Simulation summary

formula; symmetry; method; largest atomic magnetic moment [Bohr magnetons]; magnetization [T]; energy of the lowest non-ferromagnetic order relative to the ferromagnetic state [meV per magnetic atom]
Y4MnS7; Cm; r2SCAN+rVV10; 4.32; 0.00; -9